Calculated properties

crystal	system	theory	shortest interfacial N-Ir bond, adsorbate N to substrate Ir [Å]
NO on Ir(111) precovered with 0.25 ML O in fcc sites, (2×2) cell	0.98 intact molecules per nm²	vdW-DF2	1.80